formula	symmetry	functional	result
Na2MgGeSe4	I-42m	HSE06	calculated least direct gap 2.52 eV; calculated band gap with spin-orbit coupling 2.51 eV
NaLiAl2Te4	I-4	r2SCAN+rVV10	electron effective mass 0.51 electron masses
SrGdAgTe2Se	Cmcm, orthorhombic	r2SCAN+rVV10	mean Bader charge (Ag) 0.06 e; mean Bader charge (Sr) 1.51 e; mean Bader charge (Gd) 1.78 e; mean Bader charge (Te) -1.10 e; mean Bader charge (Se) -1.14 e
scandium platinum phosphide ScPtP	Pnma, orthorhombic	r2SCAN	electrons per atom (filled shells, Sc 3d) 2.0; band centre from the Fermi level (filled shells, Sc 3d) -3.13 eV; electrons per atom (filled shells, Pt 5d) 8.8; band centre from the Fermi level (filled shells, Pt 5d) -4.39 eV; electrons per atom (filled shells, P 3p) 3.9; band centre from the Fermi level (filled shells, P 3p) -4.97 eV
Y-Mg-Ag-Al compound YMgAgAl	F-43m, cubic	r2SCAN	states at the Fermi level per eV per atom of its element (Y 4d) 0.61; states at the Fermi level per eV per atom of its element (Ag 4d) 0.045; states at the Fermi level per eV per atom of its element (Al 3p) 0.37
Al4SiO8	C2/m, monoclinic	r2SCAN	elastic constant (C11) 257 GPa; elastic constant (C12) 134 GPa; elastic constant (C13) 137 GPa; elastic constant (C22) 475 GPa; elastic constant (C23) 105 GPa; elastic constant (C33) 422 GPa
Ca-Mg-Zn compound Ca3MgZn4	P4/mmm, tetragonal	r2SCAN	plasma frequency 5.81 eV; rms Fermi velocity 7.43 ×10⁵ m/s; resistivity times mean free path 12.0 ×10⁻¹⁶ Ω m²; lowest plasma frequency 5.35 eV; highest plasma frequency 6.03 eV; resistivity times mean free path along best axis 11.1 ×10⁻¹⁶ Ω m²
zirconium titanium zinc nitride Zr2Ti4Zn3N3	C2/c, monoclinic	r2SCAN	volume 14 Å³ per atom
Zr-Pt-Zn compound Zr4PtZn3	Pmm2, orthorhombic	r2SCAN	permittivity at 633 nm (ε1) -2.5; permittivity at 633 nm (ε2) 15
Dy-Pt-Ga compound DyPtGa	Pnma, orthorhombic	r2SCAN	elastic constant (C11) 155 GPa; elastic constant (C12) 89.3 GPa; elastic constant (C13) 94.0 GPa; elastic constant (C22) 206 GPa; elastic constant (C23) 112 GPa; elastic constant (C33) 189 GPa
magnesium chromium hafnium nitride Mg3CrHf2N6	C2/m, monoclinic	r2SCAN	magnetic moment 0.2 μB per atom
Ni2Sb3Te	Pm, monoclinic	r2SCAN	plasma frequency 4.28 eV; rms Fermi velocity 5.99 ×10⁵ m/s; resistivity times mean free path 16.9 ×10⁻¹⁶ Ω m²; lowest plasma frequency 3.96 eV; highest plasma frequency 4.57 eV; resistivity times mean free path along best axis 14.9 ×10⁻¹⁶ Ω m²